First-principles data

Within TASK on r2SCAN geometries, Zn₂SnO₄ (P₄₁₂₂):Ce_Sn 12.5%, 1.5×10²¹ cm⁻³ (without spin-orbit coupling, periodic arrangement of neutral dopant atoms, undoped bulk r2SCAN cell dimensions) (remark: not checked against measurements) is found to have a mean energy of the Ce f level in the conduction band (above the valence band edge) of 3.15 eV, a bottom of the Ce f level in the conduction band (above the valence band edge) of 3.03 eV, a top of the Ce f level in the conduction band (above the valence band edge) of 3.29 eV, a filling of the Ce f level in the conduction band of 0.0 % and a share on Ce of the Ce f level in the conduction band of 91 %.